DFT results

1. fluorinated α-Al2O3(0001), with 15.3 F per nm², reaction Al* + 3 F* + 3 Hdmae(g) → Al vacancy + Al(dmae)3(g) + 3 HF(g) (dmae = 2-dimethylaminoethoxide) at a top Al atom (originally bonded to 3 O and 3 F), 1.37 nm² cell: r²SCAN+rVV10 (remark: this method missed its lab check on which materials etch) overall reaction energy, normalised to the number of atoms removed 4.62 eV
2. α-AlF$_{3}$(01$\bar{1}$2) at its sixfold-coordinated site, reaction Al* + 3 F* + 3 CH3SH(g) → Al vacancy + Al(SCH3)3(g) + 3 HF(g) at a top Al atom (originally bonded to 6 F), 1.92 nm² cell: rev-vdW-DF2//r²SCAN+rVV10 (remark: r2SCAN+rVV10 missed its lab check on which materials etch) overall reaction energy, normalised to the number of atoms removed 7.02 eV
3. fluorinated monoclinic ZrO2(-111), with 18.0 F per nm², reaction Zr* + 4 F* + Sn(acac)2(g) → Zr vacancy + ZrF3(acac)(g) + SnF(acac)(g) at a top Zr atom (originally bonded to 6 F; already out on the surface, 6.4 Å from its lattice site), in a rebuilt form of the surface, 1.33 nm² cell: RPBE//r²SCAN+rVV10 (remark: r2SCAN+rVV10 missed its lab check on which materials etch; the surface has many rebuilt forms, and lower ones may exist; the surface is metastable, as it has a lower form) overall reaction energy, normalised to the number of atoms removed 0.44 eV
4. β-ZrF$_{4}$(100) + 1 ZrF$_{4}$ unit, reaction Zr* + 4 F* + 2 HI(g) → ZrF2I2(g) + 2 HF(g) at the added Zr atom (originally bonded to 6 F), 1.54 nm² cell: rev-vdW-DF2//r²SCAN+rVV10 (remark: r2SCAN+rVV10 missed its lab check on which materials etch) overall reaction energy, normalised to the number of atoms removed 2.05 eV
5. amorphous GaF$_{3}$, reaction Ga* + 3 F* + HCOOH(g) → Ga vacancy + GaF2(HCOO)(g) + HF(g) at a top Ga atom (originally bonded to 5 F), 1.39 nm² cell: ωB97M-V//r²SCAN+rVV10 (remark: r2SCAN+rVV10 missed its lab check on which materials etch; one site of one small amorphous model) overall reaction energy, normalised to the number of atoms removed 2.54 eV
6. bulk MgCl2 (space group R-3m), etch reaction MgCl2(s) + SMe2(g) → MgCl2(SMe2)(g): r²SCAN+rVV10 overall reaction energy, normalised to the number of atoms removed 1.66 eV
7. (100)-oriented MgO with a clean surface, reaction Mg* + 2 HCl(g) + 2 NMe3(g) → Mg vacancy holding 2 H + MgCl2(NMe3)2(g) at a top Mg atom (originally bonded to 5 O), 1.41 nm² cell: ωB97M-V//r²SCAN+rVV10 (remark: not checked against measurements) overall reaction energy, normalised to the number of atoms removed -1.59 eV
8. ZnF$_{2}$(110) with a single ZnF$_{2}$ unit added, reaction Zn* + 2 F* + PMe3(g) → ZnF2(PMe3)(g) at the added Zn atom (originally bonded to 5 F), 1.65 nm² cell: HSE06-D3(BJ)//r²SCAN+rVV10 (remark: not checked against measurements) overall reaction energy, normalised to the number of atoms removed 1.09 eV